DFT results

compound & space group & system & method & result \\
\hline
TaW$_{5}$Mo & Fmm2 & vanadium dopant on a W site (site 1 of 5), 20% V doping & r2SCAN+SOC & density of states within about 0.4 eV of the Fermi level 0.538 states/eV per atom \\
ordered Ga$_{2}$S$_{1.5}$Te$_{1.5}$ & Cm & 2D sheet, layer count 1 & rVV10 & density of states within about 0.2 eV of the Fermi level 0.159 states/eV per atom \\